{"compound": "atomic O adsorbed on Ni/Si-terminated NiSi(010) (axes b < a < c)", "method": "rev-vdW-DF2", "net Bader charge on the adsorbate [e]": -1.57, "work function change on adsorption (one adsorbate per 1.16 nm²) [eV]": 0.07, "highest harmonic wavenumber of the adsorbate [cm-1]": 537}
{"compound": "amorphous In-Ga-Zn-O (In:Ga:Zn = 1:1:2)", "system": "18 In atoms, defect-free, quenched sample 5", "method": "r²SCAN", "remark": "not checked against measurements; a learned potential made the glass", "standard deviation over atoms of the initial-state In 1s shift [eV]": 0.17, "lowest initial-state In 1s binding-energy shift (relative to their mean) [eV]": -0.29, "highest initial-state In 1s binding-energy shift (relative to their mean) [eV]": 0.30}
{"compound": "a-SiO2 with an OH site density of 4.1 sites/nm²", "system": "HfCl4 adsorbed on a full inhibitor layer of 2,2,6,6-tetramethyl-3,5-heptanedione (enol) (bound by Hthd + OH* → C11H19O2* + H2O; 1.4 per nm²), less one molecule per cell,, 1.45 nm² cell, gas at 10 Pa", "method": "transition-state theory on rev-vdW-DF2//r²SCAN+rVV10", "remark": "not checked against measurements; one patch of a glass that a learned potential made; the slab has a lower form; with estimated vibrations", "log10 of the equilibrium fractional coverage by the intact molecule, ignoring reactions (250 °C)": -2.0}
{"compound": "the fcc Cu(111) / 7.5 S atoms per nm² / fcc Cu(111) junction", "system": "listed from the bottom up, close-packed rows parallel, the two leads twinned", "method": "r²SCAN", "remark": "this method missed its lab check; an idealized interface; the parted faces rebuild; a lower structure may exist", "work of separation (at the weakest cut) [J/m²]": 1.08}
{"compound": "zinc-blende AlAs", "space_group": "#216", "system": "fluorine replacing arsenic (F_As)", "method": "DD-RSH-CAM", "highest stable charge [e]": 2}
{"compound": "gas-phase dissociation SnMe3(Me-amd)⁻ (rearranged) → SnMe2(Me-amd)⁻ (rearranged) + CH3", "system": "Me-amd: N,N'-dimethylacetamidinato", "method": "ωB97M-V//ωB97X-D3(BJ)", "remark": "not checked against measurements; the ion is at best metastable", "dissociation energy at 0 K [eV]": 0.62}
{"compound": "Si dangling bond (Si_2O≡Si•) near the interface of the HfO2/SiO2 stack with Si(001) (model 2)", "system": "0.5 Å into the Si from interface 4, the lower (001) face of Si against SiO2, total charge 0, reaction: Si• + H2 → Si-H + H", "method": "LC-ωPBE", "remark": "one path at one site in one model; the released atom ends up bonded, not free; the same calculation in HSE06 missed its lab check", "energy of the initial state relative to the neutral dangling bond alone and H2 in the gas [eV]": 0.02, "energy of the transition state relative to the neutral dangling bond alone and H2 in the gas [eV]": 1.19, "energy of the final state relative to the neutral dangling bond alone and H2 in the gas [eV]": -0.29, "reaction energy from separated reactants to separated products [eV]": 0.78}
{"compound": "gas-phase reaction Sc(OMe)3 → ScH(OMe)2 + HCHO", "method": "r²SCAN-D4//PBE0-D3(BJ)", "remark": "not checked against measurements; the saddle lies below the separated products", "activation enthalpy at 298 K (one step) [kJ/mol]": 188.0}
{"compound": "4H-SiC", "system": "zinc replacing silicon (Zn_Si), 4H polytype, charge +1, spin 3/2, on the hexagonal site of Si, about C3v symmetry, nucleus: C with 3 Si at 1.87 Å and 1 Zn at 2.08 Å, with the most spin, mean of 4 alike", "method": "HSE06", "isotropic ¹³C hyperfine coupling a [MHz]": 11.6, "axial ¹³C hyperfine coupling b (A∥ = a + 2b) [MHz]": 12.5, "net spin on the atom (in its Voronoi cell) [electrons]": 0.433, "net s spin on the atom (in its PAW sphere) [electrons]": 0.013, "net p spin on the atom (in its PAW sphere) [electrons]": 0.239}
{"compound": "gas-phase dissociative ionization e⁻ + BF3(NCMe) → BF3 + MeCN⁺ + 2 e⁻", "system": "NCMe: acetonitrile", "method": "PBE0-D3(BJ)//ωB97X-D3(BJ)", "remark": "not checked against measurements", "thermochemical threshold energy at 0 K [eV]": 12.12}
{"compound": "dissociative electron attachment to gas-phase BCl3(NH3) giving BCl2(NH3)⁻ (a weakly bound complex of fragments) + Cl", "method": "r²SCAN-D4//ωB97X-D3(BJ)", "remark": "not checked against measurements", "thermochemical threshold energy at 0 K [eV]": 4.55}
{"compound": "Si", "space_group": "#227", "system": "ordered alloy with selenium at a site fraction x = 1/16 on the silicon sublattice, neutral Si15Se cell of symmetry F-43m, in tension along [111], other stresses relaxed", "method": "r²SCAN", "remark": "the structure may change to another form before the highest stress", "volume change (at 15% tensile strain) [%]": 9.3, "volume change (at 17.5% tensile strain) [%]": 11.4, "volume change (at 18.8% tensile strain) [%]": 12.6, "volume change (at 20% tensile strain) [%]": 13.9}